According to DFT (r2SCAN), the (010) surface of AuCuSn8 in C222 (17.4 Å film) (remark: doubtful: it includes the strain energy of another functional's geometry) has a surface energy σ of 0.41 J/m².

At the DFT (r2SCAN) level, TaTiNb$_2$O$_8$ in Pmmm shows a formation energy from the elements of -2.96 eV atom⁻¹.